Ti2TaMn3 in P4/mmm, (110) facet, film thickness 8.4 Å by N12 -> magnetization M 0.42 μB/atom
β-WB, (100) facet, film thickness 6.3 Å by DFT (PBEsol) -> mean density of states in a window of roughly ±0.2 eV centred on E_F 0.497 states/eV per atom